Simulation summary

Within PET-MAD-S 1.6 (machine-learned potential), RbLiTiF₆ in P312 is found to have a formation energy from the elements of -3.54 eV/atom.